{"compound": "pristine amorphous HfO2", "system": "full inhibitor layer of butanethiol (bound by BuSH → C4H9S* + H*), 1.19 nm² periodic slab, molecular surface concentration 0.8 nm⁻²", "method": "r2SCAN+rVV10", "remark": "one more molecule would fit; one patch of a glass that a learned potential made", "vacuum-aligned highest occupied level of the slab [eV]": -5.82, "lowest unoccupied eigenvalue of the slab, aligned to the vacuum level [eV]": -2.50}
{"compound": "H-Si(110) surface with each top Si atom singly terminated", "system": "etch step (*Si)(*SiH)2Si(OH) + H2O(g) + H2O(g) → (*SiH)2Si(OH)2 + *SiH + H2O(g) (H2O breaking the Si-Si back bond, with a second H2O as the proton's relay), cell area 1.25 nm²", "method": "r2SCAN+rVV10", "remark": "its k-points omit Γ, so the gap may be too wide", "highest occupied orbital energy of the initial slab on the absolute vacuum scale [eV]": -5.38, "slab LUMO energy vs. vacuum before the reaction step [eV]": -3.31, "vacuum-referenced energy of the slab's highest occupied state after reaction and desorption of any volatile product [eV]": -5.26, "E_LUMO of the reacted slab (E_vac = 0, any gas product removed) [eV]": -3.15}
{"compound": "NH2/NH-terminated a-Si3N4 (4.3 NH2 nm⁻², 4.3 NH nm⁻²)", "system": "etch step (*N)3Si(NH2) + H2O(g) → (*N)2Si(NH2)(OH) + *NH (H2O breaking the Si-N back bond), Si center with Si-N distances of 1.73, 1.73, 1.79 and 1.79 Å before reaction, 1.79 Å bond cleaved, 1.16 nm² simulation cell", "method": "r2SCAN+rVV10", "remark": "one patch of a glass that a learned potential made; one site of one small amorphous model; the surface is metastable, as it has a lower form", "highest occupied orbital energy of the initial slab on the absolute vacuum scale [eV]": -4.52, "slab LUMO energy vs. vacuum before the reaction step [eV]": -0.78, "outward dipole moment of the cell at the TS relative to the unreacted surface [e Å]": -0.07, "transition-state Hirshfeld charge of the reacting nitrogen atom [e]": -0.33}
{"compound": "fluorine-passivated Si0.5Ge0.5(100)-2×1 surface with a single F bonded to every dimer atom", "system": "etch step (*GeF)(*Si)2SiF + HF(g) → (*Si)2SiF2 + *GeHF (HF breaking the Si-Ge dimer bond), 1.22 nm² surface cell, reaction at Si breaking its 2.47 Å bond, initial-state bond distances 1.60 Å (F), 2.35 Å (Si), 2.36 Å (Si) and 2.47 Å (Ge)", "method": "r2SCAN+rVV10", "remark": "its k-points omit Γ, so the gap may be too wide; one random arrangement of the alloy", "highest occupied orbital energy of the initial slab on the absolute vacuum scale [eV]": -7.05, "slab LUMO energy vs. vacuum before the reaction step [eV]": -5.64}
{"compound": "bare GaN(10-10) slab", "system": "etch step PF3(g) → F (on 1 Ga) + PF2 (on 1 Ga and 1 N) (PF3 breaking its P-F bond), cell area 0.99 nm²", "method": "r2SCAN+rVV10", "highest occupied orbital energy of the initial slab on the absolute vacuum scale [eV]": -5.88, "slab LUMO energy vs. vacuum before the reaction step [eV]": -3.96, "shift in the cell's outward dipole moment in the adsorbed-product state, referenced to the surface before the step [e Å]": -0.27}
{"compound": "α-cristobalite SiO2(101) with 4.9 single silanols per nm²", "system": "etch step (*O)HfF3 + HF(g) → *OH + HfF4(g) (HF breaking the last Hf-O back bond; once the site has reacted with 2 HF; Hf in place of the reacting Si atom; the site also has a dative bond to *OH), 1.63 nm² cell", "method": "r2SCAN+rVV10", "remark": "the reference surface relaxed to a lower form", "highest occupied orbital energy of the initial slab on the absolute vacuum scale [eV]": -8.51, "slab LUMO energy vs. vacuum before the reaction step [eV]": -1.92, "vacuum-referenced energy of the slab's highest occupied state after reaction and desorption of any volatile product [eV]": -7.64, "E_LUMO of the reacted slab (E_vac = 0, any gas product removed) [eV]": -1.32}
{"compound": "H-Ge(110) surface with each top Ge atom singly terminated", "system": "etch step (*Ge)(*GeH)2GeH + H(g) → (*GeH)2GeH2 + *Ge• (H• breaking the Ge-Ge back bond), cell area 1.36 nm²", "method": "r2SCAN+rVV10", "remark": "its k-points omit Γ, so the gap may be too wide", "highest occupied orbital energy of the initial slab on the absolute vacuum scale [eV]": -4.97, "slab LUMO energy vs. vacuum before the reaction step [eV]": -2.84}
{"compound": "HF-covered hydroxylated α-Al2O3(0001) (bridging OH 15.3 nm⁻², HF 1.5 nm⁻²)", "system": "1.37 nm² supercell", "method": "r2SCAN+rVV10", "remark": "a rebuilt layer, which a real surface needn't reach", "highest occupied energy level of the slab with respect to vacuum [eV]": -5.92, "slab E_C relative to the vacuum level [eV]": -0.58}
{"compound": "F-doped monolayer MoS2, F substituting for S at 2.9 nm⁻²", "system": "1.40 nm² supercell", "method": "r2SCAN+rVV10", "highest occupied energy level of the slab with respect to vacuum [eV]": -5.09, "slab E_C relative to the vacuum level [eV]": -4.66}
{"compound": "hydroxylated wurtzite ZnO(0001) with 5.6 bridging OH per nm², plus 3.7 HCl per nm² adsorbed on it", "system": "1.08 nm² supercell", "method": "HSE06//r2SCAN+rVV10", "remark": "a rebuilt layer, which a real surface needn't reach; the polar slab has an unscreened field", "highest occupied energy level of the slab with respect to vacuum [eV]": -7.53, "slab E_C relative to the vacuum level [eV]": -4.50}
{"compound": "amorphous Si2N2O surface bearing 1.7 NH2 groups, 3.4 OH groups and 3.4 NH groups per square nanometer", "system": "etch step (*NH)2(*O)Si(OH) + HF(g) + HF(g) → (*NH)2(*O)SiF + HF(g) + H2O(g) (HF replacing OH, with a second HF as the proton's relay), Si site, starting coordination 2 O (1.62, 1.66 Å) + 2 N (1.70, 1.73 Å), rupture of the 1.62 Å bond, lateral cell area 1.18 nm²", "method": "r2SCAN+rVV10", "remark": "one patch of a glass that a learned potential made; one site of one small amorphous model; the surface is metastable, as it has a lower form", "highest occupied orbital energy of the initial slab on the absolute vacuum scale [eV]": -5.58, "slab LUMO energy vs. vacuum before the reaction step [eV]": -1.15}
{"compound": "hydroxylated bixbyite In2O3(111), with 3.4 bridging OH per nm²", "system": "etch step HCl(g) → Cl (on 1 In) + H (on 1 O) (HCl splitting its H-Cl bond, starting over In and O), cell area 1.78 nm²", "method": "r2SCAN+rVV10", "highest occupied orbital energy of the initial slab on the absolute vacuum scale [eV]": -5.78, "slab LUMO energy vs. vacuum before the reaction step [eV]": -4.04, "shift in the cell's outward dipole moment in the adsorbed-product state, referenced to the surface before the step [e Å]": -0.36}
{"compound": "amorphous InGaZnO4 surface with 6.9 OH groups per square nanometer", "system": "reaction O-H* + BCl3 → O-BCl2* + HCl (first ligand exchange), cell area 1.16 nm²", "method": "r2SCAN+rVV10", "remark": "one patch of a glass that a learned potential made; other bonds change too", "vacuum-referenced highest occupied level of the reacted slab once any volatile product has desorbed [eV]": -5.99, "E_LUMO − E_vac of the slab after reaction, with any gaseous byproduct removed [eV]": -4.12, "net change over the step in the simulation cell's out-of-plane dipole (positive outwards, initial surface to final surface, any gas-phase product removed) [e Å]": -0.08}
{"compound": "SiC (4H polytype, (0001) surface, one H bound to each top Si)", "system": "surface cell area 0.98 nm²", "method": "r2SCAN+rVV10", "remark": "on the hexagonally stacked one of this polytype's two terraces", "vacuum-aligned highest occupied level of the slab [eV]": -6.14, "lowest unoccupied eigenvalue of the slab, aligned to the vacuum level [eV]": -3.30}
{"compound": "HfF4(100) with an extra HfF4 formula unit", "system": "1.52 nm² supercell", "method": "r2SCAN+rVV10", "highest occupied energy level of the slab with respect to vacuum [eV]": -10.51, "slab E_C relative to the vacuum level [eV]": -4.85}
{"compound": "m-ZrO2(-111), initially bare, θ(HF) = 3.0 nm⁻²", "system": "1.33 nm² supercell", "method": "HSE06//r2SCAN+rVV10", "remark": "a rebuilt layer, which a real surface needn't reach", "highest occupied energy level of the slab with respect to vacuum [eV]": -7.21, "slab E_C relative to the vacuum level [eV]": -2.03}